amorphous Al2O3 with a surface F coverage of 7.2 nm⁻², etch step *AlF + *O + HF(g) + H2O(g) → *AlF-F + *O-H + H2O(g) (HF splitting its H-F bond over AlF and O, with H2O as the proton's relay), at a site with one Al, initially bonded to F at 1.78 Å and to O at 1.80, 1.88, 1.88 and 1.88 Å, 1.11 nm² cell
functional: r2SCAN+rVV10
remark: one patch of a glass that a learned potential made; one site of one small amorphous model; the saddle covers only a later part of the step; the surface is metastable, as it has a lower form
dipole change Δμ per cell along the outward surface normal (TS minus starting surface): 0.33 e Å

2-atom Fe cluster on bare W-terminated WC(0001), most favorable adsorption geometry found, cluster unreacted with the surface
functional: RPBE
remark: the same calculation in r2SCAN+rVV10 missed its lab check
E_b/n relative to isolated adatoms (positive = attractive): 0.09 eV
ΔE for detaching one adatom to infinite separation on the surface: 0.17 eV
E_f/atom, referenced to the bulk metal: 0.47 eV
binding energy per atom relative to free atoms (positive = bound): 3.80 eV

Si2Cl6 adsorbed on Si-terminated PtSi(011) (axes b < a < c) precovered with 17.7 Pt per nm², 1.58 nm² cell
functional: rev-vdW-DF2
adsorbate net charge from Bader charge analysis: 0.07 e
change in surface work function after adsorption: -0.53 eV
wavenumber of the stiffest harmonic adsorbate mode: 585 1/cm

gaseous Ni(NH2)2
functional: PW6B95-D3(BJ)//ωB97X-D3(BJ)
remark: the singlet is spin-contaminated, so the true gap may be twice this
singlet–triplet splitting E(S) − E(T): 26.3 kJ mol⁻¹

gaseous BaS, name: barium monosulfide
functional: binary-encounter-Bethe (BEB) theory on G0W0 levels//ωB97X-D3(BJ)
remark: not checked against measurements; too low, as an outer core shell is left out
Maxwellian electron-impact ionization rate coefficient at T_e = 2 eV: 8.9e-15 m³/s
Maxwellian electron-impact ionization rate coefficient at T_e = 3 eV: 3.1e-14 m³/s
Maxwellian electron-impact ionization rate coefficient at T_e = 5 eV: 9.4e-14 m³/s
Maxwellian electron-impact ionization rate coefficient at T_e = 10 eV: 2.4e-13 m³/s

OH-terminated α-cristobalite SiO2(101) with 4.9 single Si-OH groups per nm², gain peak (mostly the O-H stretch of hydrogen-bonded OH bonded to Si) in the infrared difference spectrum (after less before, reacting groups only, field normal to the surface, 20 cm-1 line width) of the step Hf-O-H* + SiMe3(NMe2) → Hf-O-SiMe3* + HNMe2 (earlier: HfCl4 binds at O-H and loses Cl as HCl, then H2O replaces the grafted group's Cl with OH, releasing HCl (three times)), lateral cell size 1.6 nm²
functional: r2SCAN+rVV10
remark: such values missed their lab check in r2SCAN+rVV10; the product may have lower forms
harm. freq.: 3429 1/cm

4H-SiC [P6_3mc, hexagonal], F_i-Ga_Si complex, 4H polytype, charge -1, spin 1/2, on the hexagonal site of Si, about C1 symmetry, nucleus: Ga with 3 C at 1.93 to 2.00 Å and 1 F at 1.95 Å, part of the defect, 2.51 Å from the atom with the most spin
functional: HSE06
remark: this charge is never the stable one; the isotropic part lacks core polarization
⁶⁹Ga isotropic hyperfine coupling: -72.5 MHz
dipolar hyperfine coupling T(⁶⁹Ga) (A∥ = A_iso + 2T): 16.7 MHz

aqueous conversion of [Hf(HPO4)2(OH)(H2O)2]⁻ (pentagonal bipyramidal, singlet, ligand bound by 4 phosphoryl O, protonated at phosphoryl O ×2) to [Hf(HPO4)(H2PO4)(OH)2(H2O)3]⁻ (pentagonal bipyramidal, singlet, ligand bound by 2 phosphoryl O, protonated at phosphoryl O ×3), balanced by liquid water; ligand, in any protonation state: phosphate
functional: ωB97M-V/SMD//B3LYP-D4 with no outer waters
remark: not checked against measurements
Gibbs energy change under standard-state conditions at 25 °C: 18.4 kJ mol⁻¹

cation-deficient wurtzite ZnO with 2.08% of cation sites vacant to compensate Al on 4.17% of cation sites, zero stress, one Zn45Al2O48 SQS supercell, best unconstrained minimum-energy path found for switching 48 f.u.
functional: HSE06 on r2SCAN+rVV10 geometries
remark: not checked against measurements
activation barrier for ferroelectric switching: 41.4 meV per formula unit

amorphous InGaZnO4 generated with a cooling rate of 270 K/ps, Zn atom (bonded to 4 O; 2.63 Å from the defect) at an O vacancy with one H 3.6 Å away (charge -1; as H on metal; the missing O was bonded to 2 In and 1 Ga; the metals nearest to the vacant site are Zn at 1.5 Å, In at 1.9 Å, Zn at 2.1 Å, Zn at 2.6 Å and Ga at 3.0 Å)
functional: r2SCAN
remark: such values missed their lab check; a learned potential made the glass; metals trap two of the electrons, and in HSE06 such forms are almost never as stable as charge +1; includes a lasting rearrangement of the glass
zinc-67 quadrupolar coupling C_Q: 35.6 MHz
electric-field-gradient (EFG) asymmetry η: 0.43

Langmuir–Hinshelwood step H2O2* + Cl* → OOH* + HCl* on the (111) surface of Rh precovered with 6.0 Cl per nm², simulation cell of 1.01 nm² in the surface plane
functional: RPBE//rev-vdW-DF2
remark: an adsorbed state may be short-lived; only an estimate, as no saddle converged
reaction barrier referenced to the separately adsorbed reactants: 1.13 eV
reverse E_a relative to isolated adsorbed products: 0.17 eV

beta-Si3N4 [P63/m], Pd on Si's site, charge -2, spin 1, about Cs symmetry, nucleus: Si with 4 N at 1.66 to 1.75 Å, 3.19 Å from the atom with the most spin, mean of 2 alike
functional: HSE06
spin density integrated over the atom's Voronoi cell: 0.012 electrons
s contribution to the site's PAW-sphere spin magnetisation: -0.001 electrons
PAW-sphere p spin population of the atom: 0.002 electrons
d contribution to the site's PAW-sphere spin magnetisation: 0.006 electrons

w-Al0.67Sc0.33N(0001) capacitor (Pt(111) electrodes, shorted, V = 0), 8 cation planes thick, ordered alloy with zigzag chains of the rarer cation, fcc Pt strained to fit the film, abrupt single-domain model, with Hf in place of all the outermost cations at its top interface
functional: TASK on r2SCAN+rVV10 geometries
remark: not checked against measurements; such voltages were far off in lab checks, mostly with the wrong sign
built-in potential difference at zero D field (electron SBH, top minus bottom): -0.01 V

the aqueous cleavage of the Mo-O bond of MoO2(OH)-OMoO2OH (a cluster model of MoO3) by HF, no further explicit waters, etchant at 1 mol/L, a path on which the metal first binds the new group
functional: LC-ωPBE-D3(BJ)/SMD//B3LYP-D4
remark: this method missed its lab check; the metal has fewer neighbors than in many solids, so may react far more easily than its film; the metal may hold too few waters; ωB97M-V's barriers on metals are below measured ones; forms with a further bridge, which can be much lower, were left out
Gibbs energy of activation at 25 °C taken as the largest increase from the reactants or any preceding minimum: 42.3 kJ mol⁻¹
per-bond log10 TST rate (rate in s⁻¹) for 1 M etchant at T = 25 °C: 5.4

the reaction Ti(CH3)2Cp2(g) + 2 SiHCl3(g) + 18 H2(g) → TiSi2(s) + 12 CH4(g) + 6 HCl(g)
functional: CCSD(T) with measured sublimation enthalpies and rev-vdW-DF2's formation energy of the solid
enthalpy of reaction at 298 K: -7.33 eV

interstitial Ru in amorphous TeO2, charge 0 e, most stable site in each amorphous cell, cell-averaged
functional: HSE06 on r2SCAN geometries
remark: not checked against measurements; a learned potential made the glass
dissolution energy with respect to a free Ru atom: -4.23 eV

atomic C adsorbed on Al-terminated Al3Ti(110) precovered with 10.7 C per nm², 1.4 nm² cell
functional: rev-vdW-DF2
remark: the surface itself rearranges; the layer has a lower arrangement that the search missed; may include a further rebuilding of the surface
change in surface work function after adsorption: 0.00 eV
wavenumber of the stiffest harmonic adsorbate mode: 676 1/cm

N2H4* decomposition to 2 NH2* on the (111) surface of iridium already carrying 1.9 cyclopentadienyl (Cp) groups per square nanometer, simulation cell of 1.61 nm² in the surface plane
functional: RPBE//rev-vdW-DF2
remark: the layer has a lower arrangement that the search missed; any barrier to entering the layer is left out
transition-state energy relative to the gas-phase reactant: 0.11 eV

gas-phase dissociative ionization e⁻ + MnCp(NH2) → Mn(NH2) + Cp⁺ + 2 e⁻
functional: CCSD(T)//ωB97X-D3(BJ)
remark: not checked against measurements; a ground state's spin is unsure
thermochemical threshold E_th(0 K): 11.92 eV

*MoCl2 → *MoCl + *Cl on Mo5Si3(110) (Si-terminated)
functional: rev-vdW-DF2
remark: this method missed its lab check; the barrier may be too low, as DFT didn't follow the whole path
E_TS − E_IS, with the adsorbed reactant as initial state: 1.24 eV

diffusion of the O self-interstitial along the (120) twin boundary in monoclinic HfO2, in the -2 charge state
functional: PBEsol
remark: the same calculation in r2SCAN missed its lab check; no finite-size charge correction
migration energy barrier in the [001] direction: 0.33 eV

clean p(2×2)-reconstructed Si0.5Ge0.5(100) surface with asymmetric dimers, N atom (bonded to 2 H and N) of intact adsorbed N2H4, coverage = 0.82/nm2
functional: HSE06 ΔSCF on r2SCAN+rVV10 geometries
remark: one random arrangement of the alloy; less sure, as electrons probably drifted into a level that the hole pulls down
N 1s BE (vs. E_vac of the adsorbate-free surface, one-point calibration to experiment): 405.49 eV

clean InAs(111)B-2×2, reaction In(CH3)3(g) → In(CH3)2* + CH3* (dissociative adsorption) at two atoms of one trimer (bare As and bare As), 1.92 nm² cell
functional: r2SCAN+rVV10
zero-point vibrational energy (ZPVE) correction to the barrier height, measured from the adsorbed state: 0.00 eV
zero-point energy correction to the transition-state energy relative to the separated reactants: 0.04 eV
ZPE shift of the initial-state adsorption energy (before reaction): 0.04 eV

gas-phase reaction In(CH3)2Cl + HCl → In(CH3)Cl2 + CH4
functional: transition-state theory with Eckart tunneling on PBE0-D3(BJ)//ωB97X-D3(BJ)
remark: the same calculation in ωB97M-V missed its lab check on rates
log10(k_∞/cm³ molecule⁻¹ s⁻¹) at 100 °C: -16.5
log10(k_∞/cm³ molecule⁻¹ s⁻¹) at 200 °C: -15.8
log10(k_∞/cm³ molecule⁻¹ s⁻¹) at 300 °C: -15.3
log10(k_∞/cm³ molecule⁻¹ s⁻¹) at 400 °C: -14.9